According to RPBE+D3, NaCl-type SnAs(001) surface (14.3 Å thick) (remark: doubtful: it includes the strain energy of another functional's geometry) has a surface formation energy of 0.56 J/m^2.
According to GGA-PBE, AlNiAg(110) surface (No. 107) (10.6 Å thick) has a surface formation energy of 1.23 J/m^2.
According to GGA-PBEsol, the (110) surface of rock-salt ZrC (Fm-3m) (8.3 Å film) has a surface formation energy of 3.53 J/m^2. Measurements on ZrC (Fm-3m) find a mean surface energy of 0.9 J/m².
According to SevenNet-0 (machine-learned potential), B4N2AsP(11-20) surface (No. 160) (4.5 Å thick) has a surface formation energy of 0.11 J/m^2.
According to GGA-PBEsol, ZrCo2Si2(100) surface (No. 139) (7.4 Å thick) has a surface formation energy of 2.89 J/m^2.
At the GGA-PBEsol level, a (001)-oriented surface of galena (PbS) (15.0 Å thick) (remark: doubtful: it includes the strain energy of another functional's geometry) shows a surface formation energy of 0.26 J/m^2.
According to r²SCAN, Ge6SiC(11-20) surface (No. 156) (9.5 Å thick) (remark: doubtful: it includes the strain energy of another functional's geometry) has a surface formation energy of 0.83 J/m^2.
According to r2SCAN+rVV10, RhNb(110) surface (No. 123) (10.0 Å thick) (remark: doubtful: it includes the strain energy of another functional's geometry) has a surface formation energy of 2.92 J/m^2.
According to GGA-PBEsol, the (10-10) surface of WCu5 (P6322) (3.9 Å film) has a surface formation energy of 2.07 J/m^2.
According to SevenNet-0 (machine-learned potential), ScYN2(010) surface (No. 12) (6.6 Å thick) has a surface formation energy of 1.90 J/m^2.
According to GGA-PBE, V2YLaO8(100) surface (No. 119) (3.6 Å thick) (remark: doubtful: it includes the strain energy of another functional's geometry) has a surface formation energy of 0.51 J/m^2.
At the PET-OMat-S (machine-learned potential) level, Al2BAs3(11-20) surface (No. 156) (7.7 Å thick) shows a surface formation energy of 0.53 J/m^2.
At the SevenNet-0 (machine-learned potential) level, PbF2(001) surface (No. 92) (6.0 Å thick) (remark: doubtful) shows a surface formation energy of 0.31 J/m^2.
At the PET-OMat-S (machine-learned potential) level, VTa4C5(010) surface (No. 71) (8.8 Å thick) shows a surface formation energy of 1.13 J/m^2.
According to MACE-MPA-0 (machine-learned potential), the (11-20) surface of InGaMgO4 (R3m) (8.5 Å film) has a surface formation energy of 1.08 J/m^2.
According to PET-OMAD-S (machine-learned potential), Al2CaSi2(11-20) surface (No. 164) (4.1 Å thick) has a surface formation energy of 0.97 J/m^2.
At the PET-OMat-S (machine-learned potential) level, W5Ta(100) surface (No. 10) (5.5 Å thick) shows a surface formation energy of 3.51 J/m^2.
At the r2SCAN+rVV10 level, the (100) surface of IrO2 (P42/mnm) (4.5 Å film) shows a surface formation energy of 2.53 J/m^2.
According to GGA-PBE, orthorhombic Sr2Ge(110) surface (4.4 Å thick) has a surface formation energy of 0.47 J/m^2.
According to GGA-PBEsol, Sn2In2Au(010) surface (No. 42) (7.3 Å thick) has a surface formation energy of 0.48 J/m^2.
At the GGA-PBE level, the (110) surface of WGeSi (I4mm) (4.6 Å film) (remark: doubtful: it includes the strain energy of another functional's geometry) shows a surface formation energy of 1.84 J/m^2.
At the GGA-PBE level, NiPdSi2(100) surface (No. 31) (11.9 Å thick) shows a surface formation energy of 1.47 J/m^2.
According to MACE-MPA-0 (machine-learned potential), the (010) surface of TiO2-II (Pbcn) (8.2 Å film) has a surface formation energy of 0.74 J/m^2. When TiO2 (rutile, P42/mnm) is measured, the mean surface energy is 2.2 J/m² (calorimetry).
At the PET-MAD-S 1.6 (machine-learned potential) level, ordered Ge0.5Si0.5O2(110) surface (No. 20) (5.1 Å thick) shows a surface formation energy of 0.70 J/m^2.
At the rSCAN level, BeGeAs2(11-20) surface (No. 156) (9.5 Å thick) (remark: doubtful: it includes the strain energy of another functional's geometry) shows a surface formation energy of 0.71 J/m^2.
At the LDA level, the (0001) surface of C40 NbSi2 (P6222) (8.8 Å film) (remark: doubtful: it includes the strain energy of another functional's geometry) shows a surface formation energy of 2.60 J/m^2.
According to SCC-DFTB (tight binding), the (110) surface of Ag (Fm-3m) (4.4 Å film) has a surface formation energy of 1.27 J/m^2. In experiments on Ag (Fm-3m), the mean surface energy is 1.14 J/m² (crystal-vapour).
According to RPBE, w-InN(11-20) surface (3.5 Å thick) (remark: doubtful: it includes the strain energy of another functional's geometry) has a surface formation energy of 0.98 J/m^2.
At the optB88-vdW level, beta-Si3N4(0001) surface (7.3 Å thick) (remark: doubtful: it includes the strain energy of another functional's geometry) shows a surface formation energy of 3.09 J/m^2. As measured, Si3N4 (phase not stated) has a mean surface energy of 1.8 J/m² (clean powder).
At the PET-MAD-S 1.6 (machine-learned potential) level, ordered Sn0.5Ge0.5Se0.5Te0.5(11-20) surface (No. 160) (6.3 Å thick) shows a surface formation energy of 0.42 J/m^2.
According to revPBE+SOC, the (100) surface of Al3Sn (I4/mmm) (4.3 Å film) (remark: doubtful: it includes the strain energy of another functional's geometry) has a surface formation energy of 0.44 J/m^2.
According to r2SCAN+D3(BJ), PbGe5(110) surface (No. 12) (8.0 Å thick) (remark: doubtful: it includes the strain energy of another functional's geometry) has a surface formation energy of 0.91 J/m^2.